DFT results

CaLa₃Al₂ (space group Pmc2₁) by r²SCAN => average Ca Bader charge 1.18 e, average La Bader charge 0.86 e, average Al Bader charge -1.88 e
Ca₂AuBi (space group P4/mmm) by r²SCAN+rVV10 => average Ca Bader charge 1.38 e, average Au Bader charge -1.34 e, average Bi Bader charge -1.43 e
CsK5O (space group C2/c) by r²SCAN => average Cs Bader charge 0.58 e, average K Bader charge 0.19 e, average O Bader charge -1.51 e
TaV₃Mo₆ (space group P1̄) by r²SCAN => average Ta Bader charge 0.27 e, average V Bader charge 0.58 e, average Mo Bader charge -0.33 e
Nb₆RuAu (space group Pm3̄) by r²SCAN => average Nb Bader charge 0.60 e, average Ru Bader charge -1.74 e, average Au Bader charge -1.87 e
Cs₂Rb₃NaCl₆ (space group C2/m) by r²SCAN+rVV10 => average Cs Bader charge 0.84 e, average Rb Bader charge 0.85 e, average Na Bader charge 0.90 e, average Cl Bader charge -0.86 e
CeBi₃S₆ (space group P2₁/m) by r²SCAN+rVV10 => average Ce Bader charge 1.89 e, average Bi Bader charge 1.38 e, average S Bader charge -1.00 e
NbMo₂Si₆ (space group C222) by r²SCAN => average Nb Bader charge 0.84 e, average Mo Bader charge 0.24 e, average Si Bader charge -0.22 e
Dion–Jacobson RbNdTa₂O₇ (space group P4/mmm) by r²SCAN => average Rb Bader charge 0.90 e, average Nd Bader charge 2.26 e, average Ta Bader charge 2.98 e, average O Bader charge -1.30 e
Ba₂ZnSn₂ (space group C2/m) by r²SCAN => average Ba Bader charge 1.19 e, average Zn Bader charge -0.22 e, average Sn Bader charge -1.07 e
FrCdSbTe₃ (space group P2₁/m) by r²SCAN+rVV10 => average Fr Bader charge 0.78 e, average Cd Bader charge 0.55 e, average Sb Bader charge 0.69 e, average Te Bader charge -0.67 e
AgMnTaS₄ (space group Imma) by r²SCAN => average Ag Bader charge 0.50 e, average Mn Bader charge 1.31 e, average Ta Bader charge 2.18 e, average S Bader charge -1.00 e
Pd₂ZnIn (space group P4/mmm) by r²SCAN => average Pd Bader charge -0.54 e, average Zn Bader charge 0.47 e, average In Bader charge 0.61 e
La2Pd3ZnSi4 (space group P-4m2) by r²SCAN => average La Bader charge 1.57 e, average Pd Bader charge -1.09 e, average Zn Bader charge 0.07 e, average Si Bader charge 0.01 e
Pt7CuBi2Sb2 (space group I4/mmm) by r²SCAN => average Pt Bader charge -0.49 e, average Cu Bader charge 0.51 e, average Bi Bader charge 0.68 e, average Sb Bader charge 0.78 e
Rb₃OsH₇ (space group P4₂/mnm) by r²SCAN => average Rb Bader charge 0.81 e, average Os Bader charge 0.47 e, average H Bader charge -0.41 e
Ag₅Ge₂Te₇ (space group C2) by r²SCAN+rVV10 => average Ag Bader charge 0.13 e, average Ge Bader charge 0.44 e, average Te Bader charge -0.22 e
MgZrNiPt (space group F-43m) by r²SCAN => average Mg Bader charge 1.59 e, average Zr Bader charge 1.67 e, average Ni Bader charge -0.94 e, average Pt Bader charge -2.32 e
Ca₂IrZn (space group R3m) by r²SCAN+rVV10 => average Ca Bader charge 1.16 e, average Ir Bader charge -2.13 e, average Zn Bader charge -0.19 e
SrAgTe2S4 (space group I-42m) by r²SCAN => average Ag Bader charge 0.43 e, average Sr Bader charge 1.59 e, average Te Bader charge 0.70 e, average S Bader charge -0.86 e
La4NiRh3 (space group Pmm2) by r²SCAN => average La Bader charge 1.26 e, average Ni Bader charge -1.00 e, average Rh Bader charge -1.35 e
cadmium telluride (space group Pmmn) by r²SCAN+rVV10 => average Cd Bader charge 0.60 e, average Te Bader charge -0.60 e
Sr2GaNbO6 (space group C2/m) by r²SCAN => average Sr Bader charge 1.63 e, average Ga Bader charge 2.03 e, average Nb Bader charge 2.84 e, average O Bader charge -1.36 e
Sc₂Mo (space group P4/nmm) by r²SCAN => average Sc Bader charge 0.71 e, average Mo Bader charge -1.10 e
Ta₅VC₆ (space group C2/m) by r²SCAN => average Ta Bader charge 2.04 e, average V Bader charge 1.52 e, average C Bader charge -1.95 e
FeCo3Pt (space group P21/m) by r²SCAN => average Fe Bader charge 0.53 e, average Co Bader charge 0.11 e, average Pt Bader charge -0.85 e
BaMnGe₂S₆ (space group C2/c) by r²SCAN => average Ba Bader charge 1.54 e, average Mn Bader charge 1.30 e, average Ge Bader charge 1.42 e, average S Bader charge -0.95 e
TlYGeBr6 (space group P312) by r²SCAN+rVV10 => average Tl Bader charge 0.73 e, average Y Bader charge 2.08 e, average Ge Bader charge 1.03 e, average Br Bader charge -0.64 e
NbMoGaC (space group P-3m1) by r²SCAN => average Nb Bader charge 1.27 e, average Mo Bader charge 0.85 e, average Ga Bader charge -0.46 e, average C Bader charge -1.66 e
Au₃In₂ (space group P3̄m1) by r²SCAN => average Au Bader charge -0.54 e, average In Bader charge 0.81 e
MoNiB (space group P2₁/m) by r²SCAN => average Mo Bader charge 0.91 e, average Ni Bader charge -0.16 e, average B Bader charge -0.74 e
Pb(NH₃)₂F₂ (space group C2/m) by r²SCAN+rVV10 => average Pb Bader charge 1.50 e, average N Bader charge -1.21 e, average H Bader charge 0.42 e, average F Bader charge -0.81 e